Computed values

formula  space group  functional  modulus of rigidity [GPa]  Young's modulus [GPa]  Poisson ratio  ρ_calc [g/cm^3]  bulk modulus [GPa]  universal anisotropy index A^U
MgHf2Co2Ir2Al  P-4m2  r²SCAN  83.2  216  0.30  12.5  177  0.32
CaInIrO6  P-31c  r²SCAN  43.5  113  0.30  6.11  82.2  0.94
CaGe  Cmcm  r²SCAN  38.4  92.0  0.20  3.79  50.3  0.15
Ti5Rh4Ir  P4/mmm  r²SCAN  66.8  181  0.35  9.48  203  0.26
HfNiIr  P63/mmc  r²SCAN  80.5  217  0.35  16.2  234  0.65
Ti8FeAg3  P4/mmm  r²SCAN  61.9  160  0.29  6.46  129  0.85
LaNiIn4  Cmcm  r²SCAN  35.8  92.2  0.29  7.91  71.5  0.31
Ti6MnSn2  P-62m  r²SCAN  57.4  147  0.28  6.06  112  0.32
Ti2Ni2AlSb  I-42d  r²SCAN  83.4  209  0.25  6.17  139  0.00
IrSnGe  F-43m  r²SCAN  25.3  71.5  0.41  10.9  139  0.12
Ba4BiAsO  I4mm  r²SCAN+rVV10  20.0  50.8  0.27  5.74  37.4  0.09
CaGa4O7  Pmn21  r²SCAN  15.4  36.9  0.20  4.21  18.7  2.5